DFT results

CaAgBi2 [P4/nmm] by r2SCAN+rVV10 => bare plasma frequency ωpl 4.64 eV, Fermi-surface rms average of vF 7.04 ×10⁵ m/s, ρλ 17.3 ×10⁻¹⁶ Ω m², lowest plasma frequency ωp 3.75 eV, ωp,max 5.03 eV, figure of merit ρλ along the optimal transport axis 15.7 ×10⁻¹⁶ Ω m²
AuAsSe [P1] by r2SCAN => density of states at the Fermi level with spin-orbit coupling 0.22 per eV per atom
orthorhombic La3CSb [Cmcm] by r2SCAN+rVV10 => calculated SOC-corrected band gap 0.00 eV
monoclinic SnGaBa2N [P2_1/m] by r2SCAN+rVV10 => interband part of Im ε(ω) at a photon energy of 0.5 eV 0.81, interband part of Im ε(ω) at a photon energy of 0.75 eV 7.9, interband part of Im ε(ω) at a photon energy of 1 eV 14, interband part of Im ε(ω) at a photon energy of 1.25 eV 9.9, interband part of Im ε(ω) at a photon energy of 1.5 eV 8.8, interband part of Im ε(ω) at a photon energy of 2 eV 8.8
monoclinic FeCa2Si2 [C2/m] by r2SCAN => mean Bader basin volume V_Bader of Ca 14.3 Å³, mean Bader basin volume V_Bader of Fe 17.4 Å³, mean Bader basin volume V_Bader of Si 28.7 Å³
tetragonal Mn2Ce3P2N3 [I4/mmm] by r2SCAN => average volume per atom 14.9 Å3/atom
orthorhombic Au3PtY2 [Pmm2] by r2SCAN => electronic density of states at the Fermi level N(EF) 0.62 per eV per atom
rhombohedral WTi4C5 [R-3m] by r2SCAN => calculated band gap Eg 0.00 eV
trigonal InBiCaBr6 [P-31c] by HSE06 => calculated band gap Eg 3.04 eV
BiMn2O6 [P-31m] by r2SCAN+U shifted to the HSE06 gap => calculated onset energy in excess of the band gap Eg 0.57 eV, E_onset (direct absorption, α = 10/μm) 1.57 eV, direct absorption coefficient at 589 nm 8.5 per μm, ideal solar cell efficiency η (thickness L = 0.5 μm, direct absorption) 17.0 %
orthorhombic SnNiDy [Pnma] by r2SCAN => Dy 5d partial density of states at the Fermi level per eV per Dy atom 0.56, Ni 3d partial density of states at the Fermi level per eV per Ni atom 0.52, Sn 5s partial density of states at the Fermi level per eV per Sn atom 0.022, Sn 5p partial density of states at the Fermi level per eV per Sn atom 0.39
rhombohedral PuHICl [R3m] by r2SCAN+rVV10 => hole effective mass mh* in the (001) plane 26 m_e
K2BaBe2H8 [R-3m] by r2SCAN => calculated lowest direct bandgap 4.82 eV
orthorhombic IrNiO4 [Cmmm] by HSE06 => calculated band gap Eg 0.74 eV
hexagonal La2HTe2F [P-6m2] by r2SCAN => me* 0.42 m_e
orthorhombic TaSc4N5 [Immm] by r2SCAN => Sc 3d electron count per atom (filled states) 1.5, normalized first moment of the occupied Sc 3d projected density of states about EF -4.13 eV, Ta 5d electron count per atom (filled states) 3.1, normalized first moment of the occupied Ta 5d projected density of states about EF -4.62 eV, N 2p electron count per atom (filled states) 4.2, normalized first moment of the occupied N 2p projected density of states about EF -4.57 eV
orthorhombic AlBeNa3Si2O8 [P2_12_12] by r2SCAN => DOS effective mass md* of the conduction band 0.50 m_e, CB effective density of states at 300 K 8.8e+18 cm⁻³, splitting between the lowest and second-lowest conduction bands 2.58 eV, effective mass of holes 5.0 m_e, valence-band density-of-states effective mass 15 m_e, effective density of states at the valence band edge at 300 K 1.4e+21 cm⁻³
TlSrNpBr6 [P-31c], 237Np Mössbauer spectrum by r2SCAN => isomer shift at Np nuclei (NpAl2 standard) 29 mm/s
monoclinic Sn2GaCa8 [C2/m] by r2SCAN => total spin magnetic moment with spin-orbit coupling 1.82 μB per formula unit
tetragonal RhBa4O6 [I4/mmm] by HSE06 => calculated band gap in one spin channel 0.66 eV
triclinic Ag2SiTeS4 [P1] by HSE06 => calculated lowest direct bandgap 1.99 eV, calculated SOC-corrected band gap 1.82 eV, calculated minimum direct band gap with spin-orbit coupling 1.99 eV
monoclinic NiTl3Cl6 [P2_1/c] by r2SCAN+U+rVV10 => normalized first moment of the occupied Cl 3p projected density of states about EF -2.68 eV
tetragonal Pt4PdMnAs [P4/mmm] by r2SCAN => C_abs/V of a small sphere in water (400–700 nm) 12 μm²/μm³, C_abs/V of a small sphere in water (700–1350 nm) 3.7 μm²/μm³
La5Co2Ga [I4/mcm] by r2SCAN => slope of ln(magnetic moment) vs. ln(volume) 2.48, bulk modulus −V(∂P/∂V) 41.9 GPa
Er3Ni13B2 [P6/mmm] by r2SCAN => rigidity modulus 85.6 GPa, Young's modulus (Y) 221 GPa, transverse contraction ratio 0.29, crystallographic density Dx 9.64 g/cm3, bulk modulus −V(∂P/∂V) 175 GPa, universal elastic anisotropy index 0.06
LiCaP [Pnma] by r2SCAN shifted to the HSE06 gap => index of refraction along a at a wavelength of 589 nm 3.02, refractive index for 589 nm light polarised parallel to the b-axis 2.99, refractive index n in the crystallographic c direction at λ = 589 nm 2.99
trigonal PtBiRaO6 [P312] by r2SCAN shifted to the HSE06 gap => long-wavelength index of refraction 2.52, ion-clamped dielectric constant 6.34, n(589 nm) 1.79, double refraction at long wavelengths 0.478, Δn at 589 nm 1.312, E_onset (direct absorption, α = 1/μm) 1.35 eV
La2CuAl [P21/m] by r2SCAN => absolute value of eQV_zz/h at the aluminum nucleus 5.39 MHz, highest Al NQR frequency 1.56 MHz
tetragonal Rh2ErB2C [I4/mmm] by r2SCAN => color coordinate L* 76, CIELAB red-green coordinate a* 0.00, b* (CIELAB color) -1, C*ab 1
TiNi6Sn [P4/mmm] by r2SCAN => width of the hyperbolic region 0.00 eV, mean ε2 over 800–2500 nm (interband only, no Drude term) 56
Pd3GaBi2 [Cmc21] by r2SCAN => bare plasma frequency ωpl 3.55 eV, Fermi-surface rms average of vF 6.10 ×10⁵ m/s, ρλ 25.7 ×10⁻¹⁶ Ω m², lowest plasma frequency ωp 3.51 eV, ωp,max 3.58 eV, figure of merit ρλ along the optimal transport axis 24.9 ×10⁻¹⁶ Ω m²
CaLa2PdPt2Sn3 [Amm2] by r2SCAN => bulk modulus K 92 GPa